zinc-blende MgSe [F-43m], +1.5% biaxial strain in the (001) plane by PBEsol → V/N 26.3 Å^3/atom
Au2Ag2Ga [C2/c] by r2SCAN → V/N 17.2 Å^3/atom
Eu2Pd2Ag [C2/c] by PBEsol → V/N 21.9 Å^3/atom
Ti4GaC3 [P63/mmc], -2% biaxial strain in the (0001) plane by r2SCAN → V/N 11.6 Å^3/atom